Calculated properties

HSE06 predicts that Ag1 Au1 Pd2 Sn4 [P-3m1, trigonal] (under uniaxial strain of +0.5% in the [0001] direction) has a volume of 21 Å³/atom.
PET-OMat-S (machine-learned potential) gives Cd1 Se7 Zn6 [R3m, rhombohedral] a volume of 24 Å³/atom.